DFT results

1. RhCl₃(ads) on (Al,Rh)-terminated RhAl(110) (Rh precoverage = 15.8 atoms/nm²), periodic surface cell of 1.01 square nanometres: rev-vdW-DF2 (remark: the surface itself rearranges; it may split as it lands) shortest Rh_ads–Rh_surf distance 2.50 Å, shortest Cl–Rh bond length between adsorbate and surface 2.34 Å, maximum Rh-Cl bond length within the adsorbate 2.49 Å